Simulation summary

2H-WS₂ (space group P63/mmc) with V replacing 4.17% of the W atoms (7.7×10²⁰ cm⁻³), ordered uncharged dopants in a bulk layered crystal, r2SCAN+rVV10-optimized lattice of the undoped material, spin-orbit effects ignored
functional: TASK on r²SCAN+rVV10 geometries
remark: not checked against measurements
Fermi energy measured down from the top of the valence band in the dopant-free host with as many holes and a uniform neutralizing background: 0.440 eV

F-exchanged Si(100)-(2×1):Cl (one Cl per dimer atom) with 5.1 Cl per nm² converted to F, reaction Cl(surface) + 1/2 F2(g) → F(surface) + 1/2 Cl2(g), 1.18 nm² surface cell
functional: r²SCAN+rVV10
remark: this method missed its lab check on metals
average reaction energy from zero to this coverage: -2.02 eV

the reaction NH2N* → NHN* + H* on Mo/N-terminated β-Mo2N(001)
functional: harmonic transition-state theory on rev-vdW-DF2
remark: this method missed its lab check on barriers
log10 k_fwd (s⁻¹) at 200 °C: 6.4
log10 k_fwd (s⁻¹) at 300 °C: 7.5
log10 k_fwd (s⁻¹) at 400 °C: 8.3
base-10 logarithm of the per-site reverse rate constant in s⁻¹ at 300 °C and unit coverages: -0.3

fluorinated monoclinic HfO₂(1̄11) with a surface F density of 18.3 × 10¹⁴ cm⁻², surface F atom (bonded to 2 Hf; 3.0 Å below the adsorbate-free surface's top heavy atom) beside intact adsorbed acetylacetone (enol), surface coverage 0.76 nm⁻²
functional: r²SCAN ΔSCF on r²SCAN+rVV10 geometries
remark: its lab check passed, but had no case like this; the surface is metastable, as it has a lower form; a bond of the surface opens
binding energy E_b of the fluorine 1s level with respect to the vacuum level of the surface without adsorbates (calibrated to one measured line): 693.38 eV

amorphous-phase Si₂N₂O, reaction Si-O + HCl → Si-Cl + H-O of one molecule with one Si-O bond, in the product formed at one typical bond 1.63 Å long, which had 2 O and 2 N around the attacked silicon and 2 Si around the outgoing oxygen at 135° to the bond
functional: r²SCAN+rVV10
remark: a learned potential made the glass; the molecule splits at another bond first
net atomic charge on the attacked Si (Bader): 3.10 e
net Bader charge on the departing O: -1.49 e
net atomic charge of the molecule's Cl from Bader analysis: -0.78 e
AIM charge on the hydrogen atom being transferred: 0.65 e

Si–Si bond breaking by HF attack on SiH₂(OH)-Si(OH)₃ in water (cluster model for Si), associative attack at 1 molar etchant, with 3 more water molecules included explicitly
functional: ωB97M-V/SMD//B3LYP-D4
remark: this method missed its lab check; in ωB97M-V/SMD it lies below a neighboring minimum, so is no barrier from that side
G(TS3, 3 H transfers) − ΣG(isolated reactants) at 25 °C: 66.9 kJ mol⁻¹

OH-terminated amorphous TiO₂ (4.1 OH nm⁻²), reaction Ru(tmm)(CO)3 → Ru(tmm)(CO)2* + CO (Ru(tmm)(CO)3 = tricarbonyl(trimethylenemethane)ruthenium) at a full inhibitor layer of butanethiol (bound by BuSH + OH* → C4H9S* + H2O; 2.7 per nm²), less one molecule per cell,, 1.46 nm² supercell
functional: optB88-vdW//r²SCAN+rVV10
remark: not checked against measurements; from a constrained structure, not a true saddle; one patch of a glass that a learned potential made
apparent barrier (transition state vs. separated reactants): 0.93 eV
activation barrier relative to the adsorbed state: 1.72 eV
TS energy on the inhibited surface relative to that on the uninhibited surface, each at its best site: 0.21 eV

Ge(OEt)4 adsorbed on hydroxylated α-Al2O3(0001), with 15.3 bridging OH per nm², associative (non-dissociative) adsorption at 0.73 nm⁻²
functional: HSE06-D3//r²SCAN+rVV10
remark: not checked against measurements
adsorption energy, negative when adsorption is favourable: -1.25 eV

gaseous Ga(NEt2)3, name: tris(diethylamido)gallium
functional: ωB97M-V without VV10//ωB97X-D3(BJ)
permanent dipole moment: 0.37 D

gas-phase dissociative ionization e⁻ + ZnMe(SMe) → Zn(SMe)⁺ + CH3 + 2 e⁻
functional: B2GP-PLYP-D3(BJ)//ωB97X-D3(BJ)
remark: not checked against measurements
thermodynamic threshold energy at 0 K: 10.78 eV

clean TiSi₂(001) with the C54 structure, reaction Ru(acac)2(CO)2 → Ru(acac)2(CO)* + CO* (with further changes of bonds; Ru(acac)2(CO)2 = bis(acetylacetonato)dicarbonylruthenium), 1.57 nm² supercell, gas pressure 10 Pa
functional: transition-state theory on rev-vdW-DF2//r²SCAN+rVV10
remark: this method missed its lab check on sticking probabilities; a lower path may exist; a lower, reacted state exists; includes a rearrangement of the surface; the adsorbed molecule has a nearly broken bond; the slab has a lower form; with estimated vibrations
log10 of the surface reaction rate constant relative to the adsorbed state, k in s⁻¹, T = 250 °C: -7.9

cubic diamond (carbon), N–C complex (N_C–Cᵢ), ground-state structure at each charge state q
functional: HSE06
relaxation volume in charge state -1 with the Fermi level at the valence band maximum: 9.9 Å3
relaxation volume in charge state -1 with the Fermi level at the conduction band minimum: 9.0 Å3
lowest (most negative or least positive) strain derivative of the formation energy among defect orientations, (001) biaxial tension, charge state -1, Fermi level at the valence band maximum: -731 meV/%
(dE_f/dε_∥)_max over orientations, (001) biaxial strain, tension positive, q = -1, E_F = E_VBM: -64 meV/%
strain sensitivity of the defect formation energy under [110] uniaxial tensile stress, signed minimum over orientations (q = -1, Fermi level at VBM): -362 meV/%
maximum strain derivative of the defect formation energy over orientations, uniaxial tension along [110], charge state -1, Fermi level at the VBM: -8 meV/%

a-InGaZnO₄ (cooled at 270 K/ps) with interstitial O, at a site where it rests at charge 0 as a peroxide ion, with O bonded to Zn at 2.02 Å, Ga at 2.06 Å, and O bonded to Ga at 1.98 Å, Zn at 2.03 Å
functional: HSE06 (relaxed in HSE06)
remark: a learned potential made the glass; not checked against measurements, and a related check on crystals missed; the RPA puts such levels lower in energy; one site in one model; includes a lasting rearrangement of the glass
transition level ε(0/2-) measured down from the CBM: 1.25 eV

the reaction SiCH3* → CH3* + Si* on Co(0001)
functional: harmonic transition-state theory on rev-vdW-DF2
remark: this method missed its lab check on barriers
log10 k_fwd (s⁻¹) at 200 °C: -1.0
log10 k_fwd (s⁻¹) at 300 °C: 1.3
log10 k_fwd (s⁻¹) at 400 °C: 3.0
base-10 logarithm of the per-site reverse rate constant in s⁻¹ at 300 °C and unit coverages: 6.4

alpha-quartz silicon dioxide, As–P complex (AsSi–PSi), charge +1, spin 1/2, about C1 symmetry, nucleus: O with 1 P at 1.52 Å and 1 As at 2.01 Å, 2.01 Å from the atom with the most spin
functional: r²SCAN on HSE06 geometries
remark: this charge is never the stable one
¹⁷O NQCC: -5.90 MHz
net spin within the atom's Voronoi cell: 0.225 electrons

β-Ga₂O₃:Al (C2/m) with [Al] = 1.6×10²¹ cm⁻³ (4.17% of the Ga sites), neutral dopants periodically arranged on C_s sites with 6-fold oxygen coordination, undoped lattice constants from r2SCAN, SOC omitted
functional: r2SCAN
remark: not checked against measurements; another form is close in energy, and other methods may prefer it
zone-folding-corrected conduction-band group velocity relative to the undoped band's, at the Fermi level that one electron per dopant would give: 0.99
spectral weight of the unfolded conduction band at the level corresponding to one electron per dopant: 99 %
Al contribution to the conduction band at the energy reached by filling it with one electron per dopant: 0.6 %
pre-doping CB weight on the replaced atom at E_F for 1 e⁻ per dopant: 2.0 %

gas-phase dissociative electron attachment e⁻ + Si(vinyl)F → SiF + C2H3⁻
functional: CCSD(T)//ωB97X-D3(BJ)
remark: not checked against measurements
thermodynamic threshold energy at 0 K: 2.99 eV

the gas-phase reaction Zr(OMe)3(OEt) → Zr(OMe)3 + OEt
functional: ωB97M-V//PBE0-D3(BJ)
remark: not checked against measurements
bond-breaking enthalpy at 298 K: 465.4 kJ mol⁻¹
Gibbs free energy of reaction at 298 K and 1 bar: 409 kJ mol⁻¹
Gibbs free energy of reaction at 500 K and 1 bar: 367 kJ mol⁻¹
Gibbs free energy of reaction at 700 K and 1 bar: 325 kJ mol⁻¹

clean Ta-terminated θ-TaN(0001) surface with an adsorbed Ag_6 cluster, most favorable adsorption geometry found, cluster unreacted with the surface
functional: r²SCAN+rVV10
remark: this method missed its lab check; the program warned about an electronic state; the slab's magnetism may be an artefact
energy gain per atom on clustering of isolated adatoms (positive if clustering is favorable): 0.06 eV
energy cost of splitting off one atom as an isolated adatom: 0.10 eV
formation energy per atom relative to the bulk metal: -0.36 eV
cluster binding energy per atom with respect to atoms in vacuum (> 0 if bound): 3.54 eV
binding energy relative to separate adsorbed clusters of 4 and 2 atoms (positive if bound): 0.24 eV
binding energy relative to separate adsorbed clusters of 3 and 3 atoms (positive if bound): 0.29 eV

c-CH₂CH₂CH₂CH₂CH adsorbed on TiSi(210) with Si termination (cell axes b < c < a)
functional: rev-vdW-DF2
remark: this method missed its lab check
formation energy relative to CH₄(g) and H₂(g): 3.55 eV

an isolated pair of neutral Be and Lu atoms, lowest electronic state found
functional: scalar-relativistic r²SCAN
E_HOMO at R = 0.45 Å: -4.57 eV
E_HOMO at R = 0.5 Å: -4.32 eV
E_HOMO at R = 0.6 Å: -3.96 eV
E_HOMO at R = 0.7 Å: -3.77 eV
E_HOMO at R = 0.8 Å: -3.74 eV
E_HOMO at R = 0.9 Å: -3.80 eV

F-atom loss on electron ionization of gaseous SeF₄ (products: SeF₃⁺ + F + 2 e⁻)
functional: PBE0-D3(BJ)//ωB97X-D3(BJ)
remark: not checked against measurements
thermodynamic threshold energy at 0 K: 12.61 eV

pair of neutral B and W atoms in vacuum, lowest-energy state found, classical scattering from the repulsive branch, as a function of c.m. collision energy
functional: scalar-relativistic LDA
remark: not checked against measurements
transport cross-section σ_tr at E = 100 eV: 2.46 Å²
transport cross-section σ_tr at E = 300 eV: 1.46 Å²
transport cross-section σ_tr at E = 1000 eV: 0.707 Å²
transport cross-section σ_tr at E = 3000 eV: 0.323 Å²

gas-phase reaction RhF3 + H2 → RhHF2 + HF
functional: r²SCAN-D4//PBE0-D3(BJ)
remark: not checked against measurements
reaction enthalpy change, ΔH_rxn (298 K): -66.3 kJ mol⁻¹